Crystal	Case	Functional	Remark	Result
clean copper (111) surface	ordered monolayer of the alkyne C14H26 (R-C≡CH → RCC* + ½ H2, R = dodecyl)	BEEF-vdW on rev-vdW-DF2 geometries	not checked against measurements; a small difference, which magnifies errors	incremental reaction energy per added molecule (3.64 → 4.55 nm⁻², negative if exothermic) -1.1 eV; incremental reaction energy per added molecule (4.55 → 5.21 nm⁻², negative if exothermic) 0.2 eV
amorphous Al2O3 with 7.2 OH per 100 Å² of surface	inhibitor layer of methoxytrimethylsilane (bound by SiMe3(OMe) + H* → SiC3H9* + CH4O), lateral cell area: 1.11 nm²	r2SCAN+rVV10	this method missed its lab check on layers' densities and losses; one patch of a glass that a learned potential made; sensitive to the site; the slab has a lower form; this layer may not form	ΔE per molecule added, θ = 0 → 0.9 nm⁻² -0.53 eV; ΔE per molecule added, θ = 0.9 → 1.8 nm⁻² -0.54 eV; ΔE per molecule added, θ = 1.8 → 2.7 nm⁻² -0.42 eV; ΔE per molecule added, θ = 2.7 → 3.6 nm⁻² 0.25 eV
clean TiN(100)	inhibitor layer of trimethoxy(phenyl)silane (bound by SiPh(OMe)3 → SiC8H11O2* + CH3O*), lateral cell area: 1.78 nm²	rev-vdW-DF2//r2SCAN+rVV10	r2SCAN+rVV10 missed its lab check on layers' densities and losses; the full layer's count is a toss-up	ΔE per molecule added, θ = 0.6 → 1.1 nm⁻² -1.78 eV; ΔE per molecule added, θ = 1.1 → 1.7 nm⁻² -1.32 eV
bare Ru(0001)	inhibitor layer of pivalic acid (bound by tBuCOOH → C5H9O2* + ½ H2), 1.57 nm² cell	r2SCAN+rVV10	this method missed its lab check on layers' densities and losses	ΔE per molecule added, θ = 3.8 → 4.4 nm⁻² -0.23 eV
amorphous SiO2 with a methylated surface, used as a model of SiOCH, having 2.8 Si-CH3 and 1.4 OH per square nanometer	inhibitor layer of 1,3-dimethylimidazol-2-ylidene (bound by IMe + H* → C5H9N2*), lateral cell area: 1.45 nm²	rev-vdW-DF2//r2SCAN+rVV10	r2SCAN+rVV10 missed its lab check on layers' densities and losses; one more molecule would fit; one patch of a glass that a learned potential made; the slab may have a lower form; this layer may not form	ΔE per molecule added, θ = 0 → 0.7 nm⁻² -1.65 eV; ΔE per molecule added, θ = 0.7 → 1.4 nm⁻² -0.83 eV
pristine W(110)	inhibitor layer of methanesulfonic acid (bound by MeSO3H → CH3SO3* + ½ H2), lateral cell area: 1.48 nm²	RPBE//r2SCAN+rVV10	r2SCAN+rVV10 missed its lab check on layers' densities and losses	ΔE per molecule added, θ = 4 → 4.7 nm⁻² -0.30 eV; ΔE per molecule added, θ = 4.7 → 5.4 nm⁻² 0.24 eV; ΔE per molecule added, θ = 5.4 → 6.1 nm⁻² 1.80 eV; ΔE per molecule added, θ = 6.1 → 6.7 nm⁻² 3.97 eV
(-111) face of bare monoclinic HfO2	ordered monolayer of the phosphonic acid C12H11O3P (R-PO(OH)2 → RPO3H* + H*, R = biphenyl-4-yl, H* on a surface anion)	BEEF-vdW on rev-vdW-DF2 geometries	not checked against measurements; a small difference, which magnifies errors; at one density or more, a proton has passed between the heads, so the equation gives their average form	incremental reaction energy per added molecule (2.29 → 4.58 nm⁻², negative if exothermic) -0.9 eV
bare rutile TiO2(110)	ordered monolayer of the thiol C12H26S (R-SH → RS* + H*, R = dodecyl, H* on a surface anion)	optB88-vdW on rev-vdW-DF2 geometries	not checked against measurements; sensitive to the slab's thickness; a small difference, which magnifies errors; at one density or more, protons moved, so the layer isn't quite the equation's product	incremental reaction energy per added molecule (2.61 → 3.49 nm⁻², negative if exothermic) -2.4 eV
clean Cu2O(111) surface	ordered monolayer of the carboxylic acid C3H6O2 (R-COOH → RCOO* + H*, R = ethyl, H* on a surface anion)	BEEF-vdW on rev-vdW-DF2 geometries	not checked against measurements; a non-stoichiometric surface may be more stable; a small difference, which magnifies errors; at one density or more, not every molecule is bonded to the surface; at one density or more, protons moved, so the layer isn't quite the equation's product; at one density or more, includes a rearrangement of the surface	incremental reaction energy per added molecule (3.23 → 4.84 nm⁻², negative if exothermic) -0.7 eV
(-111) face of bare monoclinic ZrO2	ordered monolayer of the thiol C18H38S (R-SH → RS* + H*, R = octadecyl, H* on a surface anion)	rev-vdW-DF2	not checked against measurements; a small difference, which magnifies errors; at one density or more, protons moved, so the layer isn't quite the equation's product	incremental reaction energy per added molecule (2.25 → 4.51 nm⁻², negative if exothermic) -2.2 eV
pristine Pt(111)	inhibitor layer of acetylacetone (enol) (bound by Hacac → C5H7O2* + ½ H2), lateral cell area: 1.67 nm²	optB88-vdW//r2SCAN+rVV10	r2SCAN+rVV10 missed its lab check on layers' densities and losses; the first product reacted further	ΔE per molecule added, θ = 0 → 0.6 nm⁻² -1.07 eV; ΔE per molecule added, θ = 0.6 → 1.2 nm⁻² -1.07 eV; ΔE per molecule added, θ = 1.2 → 1.8 nm⁻² -1.00 eV; ΔE per molecule added, θ = 1.8 → 2.4 nm⁻² -0.80 eV; ΔE per molecule added, θ = 2.4 → 3 nm⁻² -0.27 eV
bare Co(0001)	ordered monolayer of the carboxylic acid C7H6O2 (R-COOH → RCOO* + ½ H2, R = phenyl)	r2SCAN+rVV10 on rev-vdW-DF2 geometries	not checked against measurements; a small difference, which magnifies errors	incremental reaction energy per added molecule (3.17 → 3.81 nm⁻², negative if exothermic) -1.9 eV; incremental reaction energy per added molecule (3.81 → 4.76 nm⁻², negative if exothermic) -2.1 eV
amorphous Si3N4 film surface with NH2 and NH site densities of 4.3 and 4.3 nm⁻², respectively	inhibitor layer of trichloro(propyl)silane (bound by Si(nPr)Cl3 + H* → SiC3H7Cl2* + HCl), lateral cell area: 1.16 nm²	optB88-vdW//r2SCAN+rVV10	r2SCAN+rVV10 missed its lab check on layers' densities and losses; one patch of a glass that a learned potential made; sensitive to the site; the slab has a lower form	ΔE per molecule added, θ = 0 → 0.9 nm⁻² -0.70 eV; ΔE per molecule added, θ = 0.9 → 1.7 nm⁻² -0.45 eV; ΔE per molecule added, θ = 1.7 → 2.6 nm⁻² -0.09 eV; ΔE per molecule added, θ = 2.6 → 3.4 nm⁻² 0.50 eV
native oxide of molybdenum, modeled as amorphous MoO3 with 4.1 OH per nm²	inhibitor layer of butanethiol (bound by BuSH + OH* → C4H9S* + H2O), lateral cell area: 1.46 nm²	rev-vdW-DF2//r2SCAN+rVV10	r2SCAN+rVV10 missed its lab check on layers' densities and losses; one patch of a glass that a learned potential made; this layer may not form	ΔE per molecule added, θ = 0 → 0.7 nm⁻² -0.07 eV; ΔE per molecule added, θ = 0.7 → 1.4 nm⁻² -0.27 eV; ΔE per molecule added, θ = 1.4 → 2 nm⁻² -0.11 eV; ΔE per molecule added, θ = 2 → 2.7 nm⁻² -0.01 eV; ΔE per molecule added, θ = 2.7 → 3.4 nm⁻² -0.55 eV
pristine Mo(110)	inhibitor layer of phenol (bound by phenol → C6H5O* + ½ H2), lateral cell area: 1.54 nm²	optB88-vdW//r2SCAN+rVV10	r2SCAN+rVV10 missed its lab check on layers' densities and losses; its electronic state is in doubt	ΔE per molecule added, θ = 2.6 → 3.3 nm⁻² -0.26 eV
bare monoclinic WO3(001)	ordered monolayer of the carboxylic acid C12H24O3 (R-COOH → RCOO* + H*, R = 11-hydroxyundecyl, H* on a surface anion)	BEEF-vdW on rev-vdW-DF2 geometries	not checked against measurements; a small difference, which magnifies errors; at one density or more, protons moved, so the layer isn't quite the equation's product	incremental reaction energy per added molecule (1.84 → 3.69 nm⁻², negative if exothermic) -1.8 eV